- CoNi<sub>3</sub>Al<sub>4</sub>Si<sub>4</sub> (Cm, monoclinic), 2 + 2 superlattice: LDA crystal density 4.689 g/cm^3, nearest-neighbor distance averaged over all atoms 2.318 Å, lattice parameter a 12.69 Å, b 3.856 Å, cell parameter along the c axis 6.681 Å, β (conventional cell) 99.44 degrees
- Y2ScInN4 (R-3m), 2 + 2 superlattice: LDA crystal density 6.417 g/cm^3, nearest-neighbor distance averaged over all atoms 2.320 Å, lattice parameter a 3.327 Å, cell parameter along the c axis 63.75 Å, Sc–neighbour distance averaged over the 6 closest atoms 2.291 Å, In–neighbour distance averaged over the 6 closest atoms 2.328 Å
- CsRbO2 (Pmmn), 1 + 1 superlattice: PBEsol crystal density 4.423 g/cm^3, nearest-neighbor distance averaged over all atoms 2.177 Å, lattice parameter a 4.228 Å, b 6.159 Å, cell parameter along the c axis 7.220 Å, Rb–neighbour distance averaged over the 6 closest atoms 2.838 Å
- CuRuRhNiAl<sub>4</sub> (Pm, monoclinic), 2 + 2 superlattice: r2SCAN crystal density 7.023 g/cm^3, nearest-neighbor distance averaged over all atoms 2.527 Å, lattice parameter a 8.272 Å, b 2.984 Å, cell parameter along the c axis 8.317 Å, β (conventional cell) 90.47 degrees
- HfTiSiGe (Pmmm), 1 + 1 superlattice: PBEsol crystal density 8.297 g/cm^3, nearest-neighbor distance averaged over all atoms 2.631 Å, lattice parameter a 3.772 Å, b 4.614 Å, cell parameter along the c axis 7.522 Å, Ge–neighbour distance averaged over the 12 closest atoms 2.874 Å
- Sc<sub>2</sub>TaNbO<sub>8</sub> (P2, monoclinic), 1 + 1 superlattice: LDA crystal density 6.111 g/cm^3, lattice parameter a 4.758 Å, b 5.592 Å, cell parameter along the c axis 5.023 Å, β (conventional cell) 91.25 degrees, Ta–neighbour distance averaged over the 6 closest atoms 1.983 Å
- TaTiNb<sub>2</sub>Re<sub>4</sub> (P2/m, monoclinic), 1 + 1 superlattice: r2SCAN crystal density 15.16 g/cm^3, nearest-neighbor distance averaged over all atoms 2.707 Å, lattice parameter a 2.771 Å, b 8.854 Å, cell parameter along the c axis 5.245 Å, β (conventional cell) 99.27 degrees
- RbKCl2 (P4/mmm), 3 + 3 superlattice: PBE crystal density 2.719 g/cm^3, nearest-neighbor distance averaged over all atoms 3.377 Å, lattice parameter a 3.906 Å, cell parameter along the c axis 23.48 Å, K–neighbour distance averaged over the 8 closest atoms 3.352 Å, Rb–neighbour distance averaged over the 8 closest atoms 3.418 Å; vs measured: K0.5Rb0.5Cl (alloy, rock salt, Fm-3m): density 2.434 g/cm³ (300 K, X-ray density)